{"formula": "a single Zn adatom on monolayer WS2", "xc": "HSE06//r2SCAN+rVV10", "remark": "the same calculation in r2SCAN+rVV10 missed its lab check on barriers", "hopping diffusion barrier in the easiest direction [eV]": 0.002}
{"formula": "V adatom on bare RuAl(110)", "xc": "RPBE", "remark": "the same calculation in r2SCAN+rVV10 missed its lab check on barriers; functionals disagree on its spin", "hopping diffusion barrier in the easiest direction [eV]": 1.078, "hopping diffusion barrier in the second easiest direction [eV]": 1.094}
{"formula": "isolated Al adatom on Al(111) with in-surface Au at a concentration of 1/4 ML", "xc": "PBEsol", "remark": "not checked against measurements; the added element's arrangement is assumed", "hopping diffusion barrier in the easiest direction [eV]": 0.323, "barrier for exchange with a surface atom [eV]": 0.446}
{"formula": "single chromium adatom on the clean (001) face of tetragonal W2N isostructural with β-Mo2N", "xc": "r2SCAN+rVV10", "remark": "this method missed its lab check on barriers; the adatom is metastable, as it's lower once it enters or rearranges the surface; it may sink or react before it hops; the slab's magnetism may be an artefact; the surface is metastable, as it has a lower form", "hopping diffusion barrier in the easiest direction [eV]": 0.582}
{"formula": "a single W adatom on Cu(111) with Pt in a quarter of its top layer", "xc": "r2SCAN+rVV10", "remark": "not checked against measurements; the adatom is metastable, as it's lower once it enters or rearranges the surface; the added element's arrangement is assumed", "hopping diffusion barrier in the easiest direction [eV]": 0.197, "barrier for exchange with a surface atom [eV]": 0.946}
{"formula": "N adatom on Ru(10-10)", "xc": "r2SCAN+rVV10", "remark": "this method missed its lab check on barriers; the slab's magnetism may be an artefact", "hopping diffusion barrier in the easiest direction [eV]": 0.659}
{"formula": "Ge adatom on Rh(110)", "xc": "r2SCAN+rVV10", "remark": "this method missed its lab check on barriers; the slab's magnetism may be an artefact", "hopping diffusion barrier in the easiest direction [eV]": 0.300, "hopping diffusion barrier in the second easiest direction [eV]": 1.192, "barrier for exchange with a surface atom [eV]": 0.742}
{"formula": "a single Si adatom on Os(0001)", "xc": "PBEsol", "remark": "the same calculation in r2SCAN+rVV10 missed its lab check on barriers", "hopping diffusion barrier in the easiest direction [eV]": 0.396}
{"formula": "isolated Bi adatom on Cl-terminated Si(100)-(2×1) (one Cl per dimer atom)", "xc": "PBEsol", "remark": "the same calculation in r2SCAN+rVV10 missed its lab check on barriers; the adatom is metastable, as it's lower once it enters or rearranges the surface", "hopping diffusion barrier in the easiest direction [eV]": 0.025, "hopping diffusion barrier in the second easiest direction [eV]": 0.045}
{"formula": "a single Ta adatom on monolayer 1T-HfS2", "xc": "r2SCAN+rVV10", "remark": "this method missed its lab check on barriers", "hopping diffusion barrier in the easiest direction [eV]": 1.101}
{"formula": "a single Ta adatom on bare α-Al2O3(0001)", "xc": "rev-vdW-DF2", "remark": "the same calculation in r2SCAN+rVV10 missed its lab check on barriers; assumes that the spin changes freely along the path", "hopping diffusion barrier in the easiest direction [eV]": 1.334}
{"formula": "single Ta adatom on Pt(111) with both in-plane lattice constants reduced by 3%", "xc": "r2SCAN+rVV10", "remark": "not checked against measurements; the program warned about an electronic state", "hopping diffusion barrier in the easiest direction [eV]": 0.066}
{"formula": "single Au adatom on monolayer h-BN under 1.5% of biaxial tension", "xc": "r2SCAN+rVV10", "remark": "this method missed its lab check on barriers", "hopping diffusion barrier in the easiest direction [eV]": 0.100}
{"formula": "single H atom adsorbed on monolayer 1T-ZrS2", "xc": "rev-vdW-DF2", "remark": "the same calculation in r2SCAN+rVV10 missed its lab check on barriers", "hopping diffusion barrier in the easiest direction [eV]": 0.565}
{"formula": "Y adatom on Mo(110)", "xc": "RPBE", "remark": "the same calculation in r2SCAN+rVV10 missed its lab check on barriers", "hopping diffusion barrier in the easiest direction [eV]": 0.187}
{"formula": "Ag adatom on Au(100)", "xc": "RPBE", "remark": "the same calculation in r2SCAN+rVV10 missed its lab check on barriers", "hopping diffusion barrier in the easiest direction [eV]": 0.448, "barrier for exchange with a surface atom [eV]": 0.305}
{"formula": "Pt/Ta(110) (single adatom, 1.5% biaxial tensile strain)", "xc": "r2SCAN+rVV10", "remark": "not checked against measurements", "hopping diffusion barrier in the easiest direction [eV]": 0.685}